Simulation summary

At the LDA level, a 2D form of Cr2MnO8 (space group P-3, no. 147) (N = 2 layers) shows an ionization potential of 8.54 eV.

At the r²SCAN+D3(BJ) level, a 2D form of AgP2BiSe6 (space group R-3, no. 148) (N = 2 layers) shows an ionization potential of 5.72 eV.

At the LAK level, an InLiK2As2(1 1 0) slab (space group Cmce, no. 64) (slab thickness = 9.9 Å) shows an ionization potential of 3.66 eV.

At the TASK level, a 2D form of MoSSe (space group Pmmn, no. 59) (N = 4 layers) shows an ionization potential of 5.23 eV.